CuGaO2 (space group R3m) by rev-vdW-DF2 => density of states within about 0.2 eV of the Fermi level 0.376 states/eV per atom, mean Fermi velocity 1.703 10⁵ m/s
CrFeNi2P2 (space group P-62m, #189) by DFT-PBE => density of states within about 0.4 eV of the Fermi level 0.785 states/eV per atom, spin polarisation near the Fermi level -19.76 %, largest spin moment on one atom 1.750 μB
Pb2Cd2SnTe5 (space group R3m), -1.5% biaxial strain in the (0001) plane by DFT-PBEsol => calculated band gap 0.00 eV
rocksalt germanium selenide (space group Fm-3m, #225) by MS2 => energy of formation -0.19 eV/atom; vs measured: GeSe (Pnma): formation enthalpy -50.3 kJ/mol (298.15 K)
Ga3AlAs4 (space group P3m1, #156), +1.5% biaxial strain in the (0001) plane, other dimensions held by PBE0@PBE => calculated band gap 1.82 eV; vs measured: Ga0.75Al0.25As (alloy, F-43m): band gap 1.81 eV (film, 300 K, direct, reflectivity)
GeSn3Si2N8 (space group C2, #5), -0.75% biaxial strain in the (001) plane by DFT-PBEsol => longest distance from Sn to its first shell of neighbours 2.072 Å, strain normal to the (001) plane 0.344 %
In2CTe (space group R3m, #160), -2% biaxial strain in the (0001) plane by DFT-PBEsol => density of states within about 0.2 eV of the Fermi level 0.038 states/eV per atom, energy relative to the unstrained cell 9.201 meV/atom, mean in-plane stress, positive in tension -3.070 GPa
Ga2Al2PAs3 (space group Cm, #8) by DFT-PBEsol => volume 22.1 Å³/atom
B4N3As (space group Imm2) by PBE+D3(BJ) => density 3.065 g/cm³, mean distance to the nearest neighbour 1.530 Å, lattice constant a 2.708 Å, lattice constant b 13.24 Å, lattice constant c 4.840 Å, mean distance from the As site to its 3 nearest neighbours 1.778 Å
SnZrO3 (space group P4mm, #99) by SevenNet-l3i5 (machine-learned potential) => lowest optical phonon at the zone centre (negative if imaginary) -122.0 cm⁻¹
Hf2S3Se (space group Cm, #8) by PBE+D3(BJ) => calculated band gap 0.20 eV
Sc2InGa3N6 (space group Pm, #6), +2% biaxial strain in the (001) plane by DFT-PBEsol => energy relative to the unstrained cell 11.56 meV/atom, mean in-plane stress, positive in tension 8.553 GPa
Ti2ZrTa2Si5 (space group R3m, #160) by PET-OMAD-S (machine-learned potential) => bulk modulus 131 GPa
Al4NPAs2 (space group R3m, #160) by PET-OMat-S (machine-learned potential) => shear modulus (Hill average) 31.70 GPa, Young's modulus (Hill average) 84.09 GPa, elastic constant C11 111.9 GPa, elastic constant C12 70.66 GPa, elastic constant C13 45.89 GPa, elastic constant C33 184.8 GPa
SrPbHf2O6 (space group Pmm2), +1.5% biaxial strain in the (001) plane by DFT-PBE => longest distance from Sr to its first shell of neighbours 3.127 Å, strain normal to the (001) plane -0.964 %
ZrTiGe2Si2 (space group C2, #5) by DFT-PBEsol => volume 15.8 Å³/atom